compound  space group  case  functional  remark  result
diamond cubic silicon  -  gallium–tellurium complex (Ga_Si–Te_Si), charge 0, spin 1/2, about C3v symmetry, nucleus: Si with 4 Si at 2.36 Å, 4.48 Å from the atom with the most spin, mean of 3 alike, the higher in isotropic coupling's size of 2 such  DD-PBE0 on HSE06 geometries  the cell is far too small for this state; sensitive to the k-mesh  net spin on the atom (in its Voronoi cell) 0.003 electrons
monoclinic hafnium oxide  P2₁/c  niobium–scandium complex (Nb_Hf–Sc_Hf), charge -1, spin 1/2, about C1 symmetry, nucleus: Hf with 7 O at 2.05 to 2.26 Å, 3.29 Å from the atom with the most spin  HSE06  -  net spin on the atom (in its Voronoi cell) 0.000 electrons
4H-SiC  P63mc  Mg on Si's site next to O on C's site, 4H polytype, charge +1, spin 1/2, on the hexagonal site of C and the quasi-cubic site of Si, about C1 symmetry, nucleus: C with 4 Si at 1.88 to 1.90 Å, 2.89 Å from the atom with the most spin, the lower in isotropic coupling's size of 2 such  r²SCAN on HSE06 geometries  -  net spin on the atom (in its Voronoi cell) 0.059 electrons
HfZrO4  Pc  Co on Hf's site, polar orthorhombic phase, Hf and Zr in alternate (001) planes, charge -1, spin 2, about C1 symmetry, nucleus: Zr with 7 O at 2.00 to 2.29 Å, 3.54 Å from the atom with the most spin  HSE06  -  net spin on the atom (in its Voronoi cell) 0.005 electrons; net s spin on the atom (in its PAW sphere) 0.001 electrons; net p spin on the atom (in its PAW sphere) 0.001 electrons; net d spin on the atom (in its PAW sphere) 0.003 electrons
monoclinic ZrO2  P21/c  F on O's site next to Hf on Zr's site, charge 0, spin 1/2, on the O site with 3 Zr at a mean 2.09 Å, about C1 symmetry, nucleus: Zr with 6 O at 2.12 to 2.26 Å and 1 F at 2.23 Å, with the most spin  DD-PBE0 on HSE06 geometries  -  net spin on the atom (in its Voronoi cell) 0.386 electrons